Simulation summary

## Nb3AlC (Pm-3m), (001) surface, slab: large
r²SCAN results
energy of hydrogen adsorption with the regularized-restored SCAN (r²SCAN) functional: -0.68 eV

## HoCuAl (P-62m), (11-21) surface
r²SCAN results
energy of hydrogen adsorption with the regularized-restored SCAN (r²SCAN) functional: -0.91 eV
E<sub>ads</sub> of CH<sub>3</sub> (r2SCAN): -0.11 eV
difference in adsorption energy (H minus CH<sub>3</sub>) at the r2SCAN level: -0.80 eV

## W2Si (Fddd)
r²SCAN results
energy of hydrogen adsorption with the regularized-restored SCAN (r²SCAN) functional: -0.85 eV
difference in adsorption energies (H minus Cl) at the r²SCAN level: 1.12 eV

## Pt<sub>6</sub>Cu<sub>5</sub>In (P2/m), (001) slab
r²SCAN results
energy of hydrogen adsorption with the regularized-restored SCAN (r²SCAN) functional: -0.65 eV
energy of sulfur adsorption with the regularized-restored SCAN (r²SCAN) functional: -1.78 eV
difference in adsorption energies (H minus S) at the r²SCAN level: 1.13 eV

## Ca<sub>2</sub>NiRh<sub>3</sub> (R-3m), (0001) slab
r²SCAN results
energy of hydrogen adsorption with the regularized-restored SCAN (r²SCAN) functional: -0.83 eV
E<sub>ads</sub> of CO (r2SCAN): -3.228 eV
difference in adsorption energy (H minus CO) at the r2SCAN level: 2.40 eV

## β-ditantalum nitride, (11-21) slab
r²SCAN results
energy of hydrogen adsorption with the regularized-restored SCAN (r²SCAN) functional: -1.30 eV

## SrMg<sub>2</sub>Pt (Cmcm), (010) slab
r²SCAN results
energy of hydrogen adsorption with the regularized-restored SCAN (r²SCAN) functional: -0.48 eV
E<sub>ads</sub> of CO (r2SCAN): -1.107 eV
difference in adsorption energy (H minus CO) at the r2SCAN level: 0.62 eV

## LaMgCu<sub>2</sub> (P6<sub>3</sub>/mmc), (0001) slab
r²SCAN results
energy of hydrogen adsorption with the regularized-restored SCAN (r²SCAN) functional: -0.83 eV
E<sub>ads</sub> of CH<sub>3</sub> (r2SCAN): -0.10 eV
difference in adsorption energy (H minus CH<sub>3</sub>) at the r2SCAN level: -0.73 eV